Q: What does r2SCAN ΔSCF on r2SCAN+rVV10 geometries give for a Cl atom (bonded to Hf of the surface) of reacted SiCl2 (split into ClSi (on Hf and O) and Cl (on Hf)) on hydroxylated m-HfO$_{2}$($\bar{1}$11) slab with 2.3 singly coordinated and 2.3 bridge-bonded OH groups per nm² of surface (coverage 0.76 per nm²) (remark: its lab check passed, but had no case like this; other products may be lower)?
A: The E$_{B}$(Cl 2p3/2) (adsorbate-free surface E$_{vac}$ = 0, calibrated to one experimental line) is 202.86 eV.

Q: What does PBEsol ΔSCF on r2SCAN+rVV10 geometries give for a Cl atom (bonded to Si of the surface) of reacted HfCl4 (split into Cl3FHf (with F from the slab, on F) and Cl (on Si)) on 2×1-reconstructed Si(100) slab with both atoms of every dimer singly F-terminated (coverage 0.85 per nm²) (remark: its lab check passed, but had no case like this; other products may be lower)?
A: The E$_{B}$(Cl 2p3/2) (adsorbate-free surface E$_{vac}$ = 0, calibrated to one experimental line) is 204.98 eV.

Q: What does RPBE ΔSCF on r2SCAN+rVV10 geometries give for a Cl atom (bonded to B) of intact adsorbed BCl3 on bare NiSi(010), in the setting Pnma, whose b is the shortest axis (coverage 0.89 per nm²) (remark: its lab check passed, but had no case like this; the thin slab distorts; the surface is metastable, as it has a lower form; at best metastable, as a reacted form is lower)?
A: The binding energy E$_{b}$ of the chlorine 2p3/2 level with respect to the Fermi energy after calibration to one experimental line is 199.29 eV.

Task: estimate the RPBE ΔSCF on r2SCAN+rVV10 geometries result for a Cl atom (bonded to Si, and to Ru of the surface; Cl-Si 2.39 Å, Cl-surface Ru 2.41 Å; one of 2 alike) of intact adsorbed Si2Cl6 on (2×2)-O/Ru(0001) (0.25 ML, hcp hollow) (coverage 0.99 per nm²) (remark: its lab check passed, but had no case like this; at best metastable, as a reacted form is lower).
Answer: binding energy E$_{b}$ of the chlorine 2p3/2 level with respect to the Fermi energy after calibration to one experimental line 198.32 eV

Q: What does r2SCAN ΔSCF on r2SCAN+rVV10 geometries give for a Cl atom (bonded to Si; Cl-Si 2.20 Å; one of 2 alike) of intact adsorbed Si2Cl6 on amorphous Si$_{3}$N$_{4}$ surface with 4.3 NH$_{2}$ and 4.3 NH groups per nm² (coverage 0.86 per nm²) (remark: its lab check passed, but had no case like this; one small patch, and a learned potential made the glass; the surface is metastable, as it has a lower form)?
A: The E$_{B}$(Cl 2p3/2) (adsorbate-free surface E$_{vac}$ = 0, calibrated to one experimental line) is 202.60 eV.

Q: What does RPBE ΔSCF on r2SCAN+rVV10 geometries give for a Cl atom (bonded to Si) of intact adsorbed SiMeCl3 on clean RuAl(110) (coverage 1.00 per nm²) (remark: its lab check passed, but had no case like this; at best metastable, as a reacted form is lower; the hole is probably overscreened in this small cell; a charge-transfer final state, so the main line may lie higher)?
A: The binding energy E$_{b}$ of the chlorine 2p3/2 level with respect to the Fermi energy after calibration to one experimental line is 200.67 eV.

Q: What does r2SCAN ΔSCF on r2SCAN+rVV10 geometries give for a Cl atom (in Cl3GaHHfO2; bonded to Hf; one of 3 alike) of the adsorbed product of the step Ga-O-H* + HfCl4 → Ga-O-HfCl3* + HCl (earlier: GaMe3 binds at O-H and loses Me as CH4, then H2O replaces the grafted group's Me with OH, releasing CH4 (twice)) on (101) surface of α-cristobalite SiO$_{2}$ with a single-silanol density of 4.9 nm⁻² (coverage 0.61 per nm²) (remark: its lab check passed, but had no case like this; the product may have lower forms)?
A: The E$_{B}$(Cl 2p3/2) (adsorbate-free surface E$_{vac}$ = 0, calibrated to one experimental line) is 204.34 eV.

Task: estimate the r2SCAN ΔSCF on r2SCAN+rVV10 geometries result for a Cl atom (in Cl2Hf; bonded to Hf, and to Al of the surface; one of 2 alike) of the adsorbed product of the step HfCl3* → HfCl2* + Cl* (earlier: HfCl4 dissociates at its bond to Cl) on clean α-Al$_{2}$O$_{3}$(0001) slab (coverage 0.73 per nm²) (remark: its lab check passed, but had no case like this; the product may have lower forms).
Answer: E$_{B}$(Cl 2p3/2) (adsorbate-free surface E$_{vac}$ = 0, calibrated to one experimental line) 205.13 eV

Task: estimate the r2SCAN ΔSCF on r2SCAN+rVV10 geometries result for a Cl atom (bonded to Ta of the surface) of reacted SiH2Cl2 (split into ClH2Si (on Ta) and Cl (on Ta)) on clean, distorted cubic TaN(100) surface (coverage 0.65 per nm²) (remark: its lab check passed, but had no case like this; the thin slab distorts; the surface is metastable, as it has a lower form; the slab is probably too thin, so it may be 0.4 eV off; other products may be lower).
Answer: binding energy E$_{b}$ of the chlorine 2p3/2 level with respect to the Fermi energy after calibration to one experimental line 198.45 eV

Q: What does HSE06 ΔSCF on r2SCAN+rVV10 geometries give for a Cl atom (bonded to In, and to Zn of the surface) of intact adsorbed InCl3 on clean surface of InGaZnO$_{4}$ in the amorphous phase (coverage 0.86 per nm²) (remark: its lab check passed, but had no case like this; one small patch, and a learned potential made the glass)?
A: The E$_{B}$(Cl 2p3/2) (adsorbate-free surface E$_{vac}$ = 0, calibrated to one experimental line) is 204.78 eV.

Task: estimate the PBEsol ΔSCF on r2SCAN+rVV10 geometries result for a Cl atom (in Cl3Si; bonded to Si, and to 2 Mo of the surface) of the adsorbed product of the step SiCl4 → SiCl3* + Cl* on bare Mo(110) slab (coverage 0.89 per nm²) (remark: its lab check passed, but had no case like this; the product may have lower forms).
Answer: binding energy E$_{b}$ of the chlorine 2p3/2 level with respect to the Fermi energy after calibration to one experimental line 199.47 eV

Q: What does RPBE ΔSCF on r2SCAN+rVV10 geometries give for a Cl atom (bonded to 3 Ir of the surface; one of 2 alike) of reacted Cl2 (split into 2 × Cl (on Ir)) on bare Ir(111) slab (coverage 0.98 per nm²) (remark: other products may be lower)?
A: The binding energy E$_{b}$ of the chlorine 2p3/2 level with respect to the Fermi energy after calibration to one experimental line is 198.88 eV.

Q: What does r2SCAN ΔSCF on r2SCAN+rVV10 geometries give for a Cl atom (bonded to 3 Rh of the surface; one of 3 alike) of reacted PCl3 (split into P (on Rh) and 3 × Cl (on Rh)) on bare Rh(111) slab (coverage 1.01 per nm²) (remark: its lab check passed, but had no case like this; other products may be lower)?
A: The binding energy E$_{b}$ of the chlorine 2p3/2 level with respect to the Fermi energy after calibration to one experimental line is 198.49 eV.

Task: estimate the r2SCAN ΔSCF on r2SCAN+rVV10 geometries result for a Cl atom (bonded to 3 Cu of the surface) of the adsorbed product of the step MoO2Cl2 → MoO2Cl* + Cl* on bare Cu(111) slab (coverage 1.14 per nm²) (remark: its lab check passed, but had no case like this; the product may have lower forms).
Answer: binding energy E$_{b}$ of the chlorine 2p3/2 level with respect to the Fermi energy after calibration to one experimental line 198.30 eV

Q: What does HSE06 ΔSCF on r2SCAN+rVV10 geometries give for a Cl atom (in Cl2HMoO; bonded to Mo; one of 2 alike) of reacted MoO2Cl2 (split into Cl2HMoO (with H from the slab, on Ge) and O (on Si)) on hydrogen-passivated Si$_{0.5}$Ge$_{0.5}$(100)-2×1 surface (one H on each dimer atom) (coverage 0.82 per nm²) (remark: its lab check passed, but had no case like this; one random arrangement of the alloy; other products may be lower; less sure, as electrons probably drifted into a level that the hole pulls down)?
A: The E$_{B}$(Cl 2p3/2) (adsorbate-free surface E$_{vac}$ = 0, calibrated to one experimental line) is 203.84 eV.

Task: estimate the PBEsol ΔSCF on r2SCAN+rVV10 geometries result for a Cl atom (bonded to Mo) of intact adsorbed MoO2Cl2 on bare W(110) (coverage 0.88 per nm²) (remark: its lab check passed, but had no case like this; partly dissociated, with a bond stretched by over 18%; at best metastable, as a reacted form is lower).
Answer: binding energy E$_{b}$ of the chlorine 2p3/2 level with respect to the Fermi energy after calibration to one experimental line 197.90 eV